Simulation summary

## Y₂NiPd₃Ge₄ [P-4m2, No. 115]
r2SCAN results
bulk elastic modulus: 125 GPa